Simulation summary

Task: estimate the the RPA on formation and cohesion (on r²SCAN's orbitals) result for Ba2Sn2Te in I4/mmm (remark: from white Sn).
Answer: formation energy from exact exchange plus RPA correlation (EXX+RPA) -1.13 eV/atom

Task: estimate the the RPA on formation and cohesion (on r²SCAN's orbitals) result for BaAu2O2 in I41/amd.
Answer: formation energy from exact exchange plus RPA correlation (EXX+RPA) -1.24 eV/atom and atomisation energy per atom within the random phase approximation (RPA) 3.90 eV/atom